compound & symmetry & case & theory & remark & result \\
\hline
PdCoO$_{2}$ delafossite & - & - & DFT-PBE & doubtful & density of states within about 0.2 eV of the Fermi level 0.153 states/eV per atom; mean Fermi velocity 5.402 10⁵ m/s \\
Nb1 S2 Se2 W1 & - & atomically thin sheet & revPBE & - & density of states within about 0.2 eV of the Fermi level 0.523 states/eV per atom \\
C3 Ge1 Si4 & Amm2, #38 & - & DFT-PBEsol & - & density of states within about 0.2 eV of the Fermi level 0.107 states/eV per atom \\
hafnium nitride & Fm-3m, #225 & in the TiN lattice & DFT (r2SCAN) & - & density of states within about 0.2 eV of the Fermi level 0.240 states/eV per atom; mean Fermi velocity 12.98 10⁵ m/s \\
Ru2IrAg & C2/m & - & PW91 & - & density of states within about 0.2 eV of the Fermi level 1.431 states/eV per atom; mean Fermi velocity 2.779 10⁵ m/s \\
Au4 Ga1 Sn1 & R3, #146 & - & DFT (r2SCAN) & - & density of states within about 0.2 eV of the Fermi level 0.284 states/eV per atom \\
Ge2 La1 Ni2 & I4/mmm, #139 & - & DFT-PBEsol & - & density of states within about 0.2 eV of the Fermi level 0.786 states/eV per atom \\
cobalt ditelluride & P6$_{3}$/mmc, #194 & - & DFT (LDA) & - & density of states within about 0.2 eV of the Fermi level 0.710 states/eV per atom; energy relative to the Pnnm structure 161.7 meV/atom \\
Ge1 Si1 W1 & I4mm, #107 & - & RPBE+SOC & - & density of states within about 0.2 eV of the Fermi level 0.168 states/eV per atom; mean Fermi velocity 4.633 10⁵ m/s \\
tungsten trisulfide & Pm-3m, #221 & - & GFN1-xTB (tight binding) & - & density of states within about 0.2 eV of the Fermi level 0.406 states/eV per atom; mean Fermi velocity 2.751 10⁵ m/s; energy relative to the P4/nmm structure 21.88 meV/atom \\
Ag3 Bi1 & Pm-3m, #221 & - & DFT-PBEsol & - & density of states within about 0.2 eV of the Fermi level 0.298 states/eV per atom; mean Fermi velocity 10.72 10⁵ m/s \\
palladium & Im-3m, #229 & - & AM05 & - & density of states within about 0.2 eV of the Fermi level 1.256 states/eV per atom; mean Fermi velocity 4.798 10⁵ m/s \\
Hf1 Li1 Se1 Te1 & R3m, #160 & at a pressure of 8 GPa & DFT-PBE & - & density of states within about 0.2 eV of the Fermi level 0.375 states/eV per atom; mean Fermi velocity 5.591 10⁵ m/s \\
hcp copper & P6$_{3}$/mmc, #194 & -1.6% equibiaxial strain in (0001) & LDA (VWN) & - & density of states within about 0.2 eV of the Fermi level 0.322 states/eV per atom; mean Fermi velocity 10.11 10⁵ m/s \\
O5 Ti1 W1 & Amm2, #38 & (010) in-plane biaxial strain of +2.4%, no out-of-plane cell relaxation & vdW-DF & doubtful & density of states within about 0.2 eV of the Fermi level 0.085 states/eV per atom \\
Li1 O4 Ti3 & Cmmm, #65 & - & PBE+U & - & density of states within about 0.2 eV of the Fermi level 0.370 states/eV per atom \\
N5 Nb4 Ta1 & R-3m, #166 & at a pressure of 12 GPa & AM05 & doubtful & density of states within about 0.2 eV of the Fermi level 0.402 states/eV per atom \\
B2 Co2 Fe1 Ni1 & Cm, #8 & +2% equibiaxial strain in (010) & WC & doubtful: the average over energy may be far from the value at the Fermi level itself, and can even change the other way & density of states within about 0.2 eV of the Fermi level 1.105 states/eV per atom \\
Fe7 Mn1 & P2/m, #10 & - & DFT-PBE & - & density of states within about 0.2 eV of the Fermi level 0.929 states/eV per atom; spin polarisation near the Fermi level 45.14 %; largest spin moment on one atom 2.321 μB \\
Ag1 In1 Te2 & P-42$_{1}$m, #113 & +1.5% equibiaxial strain in (100) & vdW-DF-cx & doubtful & density of states within about 0.2 eV of the Fermi level 0.249 states/eV per atom \\
C3 Ge5 Si2 & R3m, #160 & - & PBE+D3(BJ) & - & density of states within about 0.2 eV of the Fermi level 0.174 states/eV per atom \\
Mo1 W1 & Cmmm, #65 & +2% equibiaxial strain in (001) & DFT (r2SCAN) & doubtful: the k-mesh, or the interpolation on it, may be too coarse & density of states within about 0.2 eV of the Fermi level 0.483 states/eV per atom \\
Ca3Sr & Pm-3m & - & optB88-vdW & doubtful & density of states within about 0.2 eV of the Fermi level 1.259 states/eV per atom; mean Fermi velocity 3.337 10⁵ m/s \\
N3 Ti2 Zr1 & P-3m1, #164 & at a pressure of 5 GPa & DFT (LDA) & - & density of states within about 0.2 eV of the Fermi level 0.337 states/eV per atom \\